First-principles data

Within ωB97X-D3(BJ), the gas-phase protolysis TaF3I2 + HI → TaF2I3 + HF is found to have a molar activation entropy from infinitely separated reactants along the singlet reaction path at 1 bar and 298 K of -155.8 J/(mol K) and a change in zero-point energy on going from the free reactants to the singlet transition state of -0.4 kJ/mol.